Q: What does r²SCAN+rVV10 give for one W atom on suspended single-layer 1H-WSe2 with one O substituting for Se on the upper side (remark: this method missed its lab check; the top is a crossing of two electronic states)?
A: The E_TS (through-sheet penetration, free atom = 0) is -0.85 eV, the energy of the penetration transition state referenced to bulk W is 7.51 eV and the transition-state energy for passing through the sheet, relative to an adatom on the pristine sheet is 0.33 eV.

Task: estimate the r²SCAN+rVV10 result for Ti adatom on a free-standing 1T-PtS2 monolayer with a nearest-neighbour S divacancy across the layer, one vacancy in the top and one in the bottom face (remark: this method missed its lab check; may not be converged; the empty opening is metastable).
Answer: E_TS (through-sheet penetration, free atom = 0) -5.81 eV and energy of the penetration transition state referenced to bulk Ti -0.94 eV

Q: What does rev-vdW-DF2 on r²SCAN+rVV10 geometries give for one Ru atom on suspended single-layer 1H-MoSe2 with a vacancy cluster of one Mo plus its six nearest-neighbour Se atoms (remark: the same calculation in r2SCAN+rVV10 missed its lab check; includes a lasting relaxation of the sheet; the empty opening is metastable)?
A: The E_TS (through-sheet penetration, free atom = 0) is -6.56 eV and the transition-state energy for passing through the sheet, relative to an adatom on the pristine sheet is -3.76 eV.

Q: What does HSE06+rVV10 on r²SCAN+rVV10 geometries give for one platinum atom on an unsupported GaSe monolayer with one selenium vacancy on the upper side (remark: the same calculation in r2SCAN+rVV10 missed its lab check; the path crosses beside the opening)?
A: The E_TS (through-sheet penetration, free atom = 0) is -3.50 eV.

Q: What does r²SCAN+rVV10 give for Hf single atom + V_S(top) in free-standing 1T-HfS2 monolayer (remark: this method missed its lab check)?
A: The E_TS (through-sheet penetration, free atom = 0) is -2.72 eV, the energy of the penetration transition state referenced to bulk Hf is 3.96 eV and the transition-state energy for passing through the sheet, relative to an adatom on the pristine sheet is 2.05 eV.

Q: What does r²SCAN+rVV10 give for Rh single atom + V_Se(top) in free-standing 1T-PtSe2 monolayer (remark: this method missed its lab check)?
A: The E_TS (through-sheet penetration, free atom = 0) is -2.73 eV, the energy of the penetration transition state referenced to bulk Rh is 3.06 eV and the transition-state energy for passing through the sheet, relative to an adatom on the pristine sheet is 0.21 eV.

Task: estimate the RPBE on r²SCAN+rVV10 geometries result for one Ir adatom on free-standing monolayer h-BN with a four-atom hole (one N and its three neighbours) whose 6 rim atoms each carry one H (remark: the same calculation in r2SCAN+rVV10 missed its lab check).
Answer: E_TS (through-sheet penetration, free atom = 0) 0.21 eV and transition-state energy for passing through the sheet, relative to an adatom on the pristine sheet 0.44 eV

Q: What does HSE06+rVV10 on r²SCAN+rVV10 geometries give for Mo single atom + V_S(top) in free-standing 1T-ZrS2 monolayer (remark: the same calculation in r2SCAN+rVV10 missed its lab check; the top is a crossing of two electronic states)?
A: The E_TS (through-sheet penetration, free atom = 0) is -1.26 eV and the transition-state energy for passing through the sheet, relative to an adatom on the pristine sheet is 2.25 eV.

Q: What does r²SCAN+rVV10 give for Ta single atom + 2 V_S2 (adjacent columns) in free-standing 1H-MoS2 monolayer (remark: this method missed its lab check)?
A: The E_TS (through-sheet penetration, free atom = 0) is -5.68 eV, the energy of the penetration transition state referenced to bulk Ta is 2.63 eV and the transition-state energy for passing through the sheet, relative to an adatom on the pristine sheet is -2.56 eV.

Task: estimate the r²SCAN+rVV10 result for one Rh atom on suspended single-layer 1H-MoS2 with a vacancy cluster of one Mo plus three nearest-neighbour S atoms, cut from the top face (remark: this method missed its lab check; the top is a crossing of two electronic states).
Answer: E_TS (through-sheet penetration, free atom = 0) -6.51 eV, energy of the penetration transition state referenced to bulk Rh -0.73 eV and transition-state energy for passing through the sheet, relative to an adatom on the pristine sheet -3.53 eV

Task: estimate the r²SCAN+rVV10 result for one W atom on free-standing pristine monolayer 1T-TiS2 (remark: this method missed its lab check).
Answer: E_TS (through-sheet penetration, free atom = 0) -4.64 eV and energy of the penetration transition state referenced to bulk W 3.72 eV

Task: estimate the HSE06+rVV10 on r²SCAN+rVV10 geometries result for single Re atom on free-standing graphene with a six-atom vacancy (one ring removed) whose 6 edge atoms are substituted by O (remark: the same calculation in r2SCAN+rVV10 missed its lab check; a second code binds it more weakly).
Answer: E_TS (through-sheet penetration, free atom = 0) 0.31 eV

Task: estimate the HSE06+rVV10 on r²SCAN+rVV10 geometries result for one Hf atom on suspended single-layer 1H-MoS2 with a vacancy cluster of one Mo plus its six nearest-neighbour S atoms (remark: the same calculation in r2SCAN+rVV10 missed its lab check; may not be converged; the empty opening is metastable).
Answer: E_TS (through-sheet penetration, free atom = 0) -8.91 eV and transition-state energy for passing through the sheet, relative to an adatom on the pristine sheet -6.28 eV

Q: What does RPBE-D3(0) on r²SCAN+rVV10 geometries give for one F atom on free-standing graphene with a six-atom hole (one ring) whose 6 rim atoms each carry one H (remark: r2SCAN+rVV10 missed the one such barrier measured; the top is no saddle, but the path's highest minimum; partly strain, at r2SCAN+rVV10's lattice constant)?
A: The relative energy ΔE at the permeation TS (vs. free atom) is -2.70 eV and the energy relative to ½ F2 (at the transition state for passing through) is -1.73 eV.

Q: What does r²SCAN+rVV10 give for lone Au atom on a substrate-free pristine GaSe single layer (remark: this method missed its lab check; may not be converged)?
A: The E_TS (through-sheet penetration, free atom = 0) is -0.06 eV and the energy of the penetration transition state referenced to bulk Au is 3.76 eV.

Q: What does r²SCAN+rVV10 give for a single Au adatom on suspended single-layer 1H-MoS2 in which one vertical S pair is replaced by O (remark: this method missed its lab check)?
A: The E_TS (through-sheet penetration, free atom = 0) is 4.53 eV, the energy of the penetration transition state referenced to bulk Au is 8.35 eV and the transition-state energy for passing through the sheet, relative to an adatom on the pristine sheet is 5.57 eV.

Q: What does r²SCAN+rVV10 give for single Ni atom on unsupported 1H-phase WSe2 monolayer with one W atom removed (remark: this method missed its lab check; the saddle is unconfirmed)?
A: The E_TS (through-sheet penetration, free atom = 0) is -6.65 eV, the energy of the penetration transition state referenced to bulk Ni is -1.80 eV and the transition-state energy for passing through the sheet, relative to an adatom on the pristine sheet is -4.05 eV.

Task: estimate the RPBE on r²SCAN+rVV10 geometries result for Zr adatom on porous free-standing graphene lacking one six-atom ring, the 6 dangling-bond edge atoms each capped by one F (remark: the same calculation in r2SCAN+rVV10 missed its lab check).
Answer: E_TS (through-sheet penetration, free atom = 0) -1.42 eV and transition-state energy for passing through the sheet, relative to an adatom on the pristine sheet -0.03 eV

Q: What does r²SCAN+rVV10 give for one Hf atom on free-standing monolayer 1H-WS2 with O in place of one S of the upper face (remark: this method missed its lab check)?
A: The E_TS (through-sheet penetration, free atom = 0) is -0.14 eV, the energy of the penetration transition state referenced to bulk Hf is 6.54 eV and the transition-state energy for passing through the sheet, relative to an adatom on the pristine sheet is 2.03 eV.

Q: What does rev-vdW-DF2 give for one Sb atom on suspended single-layer 1H-TaS2 with one O substituting for S on the upper side (remark: the same calculation in r2SCAN+rVV10 missed its lab check)?
A: The E_TS (through-sheet penetration, free atom = 0) is 2.06 eV, the energy of the penetration transition state referenced to bulk Sb is 4.98 eV and the transition-state energy for passing through the sheet, relative to an adatom on the pristine sheet is 4.52 eV.

Task: estimate the rev-vdW-DF2 on r²SCAN+rVV10 geometries result for one Re atom on free-standing pristine monolayer GaS (remark: the same calculation in r2SCAN+rVV10 missed its lab check; may not be converged; a second code binds it more weakly; the highest hop lies on one face, not in the crossing).
Answer: E_TS (through-sheet penetration, free atom = 0) -0.18 eV

Q: What does rev-vdW-DF2 on r²SCAN+rVV10 geometries give for Co adatom on a free-standing 1T-PtS2 monolayer with a nearest-neighbour S divacancy across the layer, one vacancy in the top and one in the bottom face (remark: the same calculation in r2SCAN+rVV10 missed its lab check; the saddle is unconfirmed; the empty opening is metastable)?
A: The E_TS (through-sheet penetration, free atom = 0) is -3.21 eV and the transition-state energy for passing through the sheet, relative to an adatom on the pristine sheet is -0.83 eV.

Q: What does HSE06+rVV10 on r²SCAN+rVV10 geometries give for one Rh atom on free-standing pristine monolayer 1T-HfSe2 (remark: the same calculation in r2SCAN+rVV10 missed its lab check; may not be converged)?
A: The E_TS (through-sheet penetration, free atom = 0) is -2.19 eV.

Task: estimate the RPBE on r²SCAN+rVV10 geometries result for one Ta atom on suspended single-layer 1H-WS2 with one O substituting for S on the upper side (remark: the same calculation in r2SCAN+rVV10 missed its lab check).
Answer: E_TS (through-sheet penetration, free atom = 0) 0.51 eV and transition-state energy for passing through the sheet, relative to an adatom on the pristine sheet 2.05 eV